Within r2SCAN+rVV10, an Al dopant on a Co site in D019 Co3W (P63/mmc) (1 of 18 replaced) (remark: doubtful: it includes the strain energy of another functional's geometry) is found to have a ΔE_sub of -0.19 eV.
An In dopant on an Al site in AgAlO8Se2 (C2/m) (1 of 4 replaced) was studied in r2SCAN+rVV10 (remark: doubtful: it includes the strain energy of another functional's geometry), where its ΔE_sub equals 3.79 eV.
A Zn dopant on a Hg site in HgMg3Se4 (Pmn21) (1 of 4 replaced) was studied in MACE-MPA-0 (machine-learned potential), where its ΔE_sub equals -0.96 eV.
Within r2SCAN+D3(BJ)-ATM, a Cl dopant on a S site in Cd2K2STe2 (C2/m) (1 of 4 replaced) is found to have a ΔE_sub of 0.24 eV.
A Ge dopant on an Al site (site 4 of 6) in Al6IrNi4Pt (P1) (1 of 18 replaced) was studied in GGA-PBEsol, where its ΔE_sub equals 1.39 eV.
A Ta dopant on an Y site in Mg7RuY3 (P63/mmc) (1 of 12 replaced) was studied in HSE, where its ΔE_sub equals 1.99 eV.
A Se dopant on a Te site in SiTeV (P4/nmm) (1 of 8 replaced) was studied in LDA (remark: doubtful: it includes the strain energy of another functional's geometry), where its ΔE_sub equals -0.47 eV.
Within OFR2, Pt substituting for Ni (site 1 of 3) in Zr8Ni3Au (C222) (1 in 9) (remark: doubtful: it includes the strain energy of another functional's geometry) is found to have a ΔE_sub of -1.48 eV.
A Sc dopant on a Zr site in C4Ta3Zr (Pmmm) (1 of 4 replaced) was studied in r2SCAN+SOC, where its ΔE_sub equals -0.22 eV.
Within TM, a Nb dopant on a Pb site in altaite (lead(II) telluride) (1 of 16 replaced) (remark: doubtful: it includes the strain energy of another functional's geometry) is found to have a ΔE_sub of 1.96 eV.
Within r2SCAN+rVV10, a Pd dopant on an Al site (next to 6 Al and 6 Co) in Al5Co2 (P63/mmc) (1 of 20 replaced) is found to have a ΔE_sub of 0.41 eV.
An Y dopant on a Sb site in rhombohedral antimony tritelluride (1 of 14 replaced) was studied in r2SCAN+D3(BJ), where its ΔE_sub equals -3.70 eV.
Within PET-OMat-S (machine-learned potential), Sb substituting for As (site 1 of 2) in Nb4AsP3 (Cm) (1 in 4) is found to have a ΔE_sub of 1.55 eV.
Within r²SCAN, a Pb dopant on a Si site in high-pressure clinoenstatite (magnesium metasilicate) (C2/c) (1 of 8 replaced) is found to have a ΔE_sub of 7.63 eV.
A Ni dopant on a Ru site in MnRuVZn (F-43m) (1 of 8 replaced) was studied in SevenNet-0 (machine-learned potential), where its ΔE_sub equals -0.03 eV.
Within GGA-PBEsol, an Au dopant on a Mg site (4-fold site) in Mg9Si5 (P63/m) (1 of 18 replaced) is found to have a ΔE_sub of -0.26 eV.
Within PET-OMat-S (machine-learned potential), a Fe dopant on a Nb site in Nb3S4 (P63/m) (1 of 12 replaced) is found to have a ΔE_sub of 2.07 eV.
Within LDA, a Sb dopant on a Ge site in AsCa2GaGe (P21/m) (1 of 6 replaced) (remark: doubtful: it includes the strain energy of another functional's geometry) is found to have a ΔE_sub of -0.50 eV.
Si substituting for Ge in SrMg6Ge2 (P4/mmm) (1 in 8) was studied in BEEF-vdW, where its ΔE_sub equals 0.36 eV.
Within r²SCAN, a S dopant on a Se site (site 1 of 2) in Hg3Se4Tl2 (C2/c) (1 of 16 replaced) is found to have a ΔE_sub of 0.06 eV.
A Sb dopant on a Mg site in wurtzite magnesium selenide (P63mc) (1 of 24 replaced) was studied in MACE-MPA-0+D3(BJ) (machine-learned potential), where its ΔE_sub equals 3.57 eV.
Within vdW-DF-C09, a Sr dopant on a Ca site in Ag2BaCaZn2 (C2/m) (1 of 4 replaced) (remark: doubtful: it includes the strain energy of another functional's geometry) is found to have a ΔE_sub of 0.49 eV.
A Ca dopant on a Rb site (10-fold site) in CoO2Rb5Te (P4/mmm) (1 of 20 replaced) was studied in r²SCAN (remark: doubtful), where its ΔE_sub equals 0.20 eV.
Within r2SCAN+SOC, a Hf dopant on a Zr site in Ga4V2Zr (I4/mmm) (1 of 4 replaced) (remark: doubtful: it includes the strain energy of another functional's geometry) is found to have a ΔE_sub of 0.40 eV.